At the DFT-r2SCAN level, the Hᵢ-Hᵢ associate in carbon (Fd3̄m, cubic) (charge 0, C3v symmetry, atom: the defect's H with the longer distance to its nearest C, with 2 C as neighbours) shows a C–H–C bond angle of 179 °.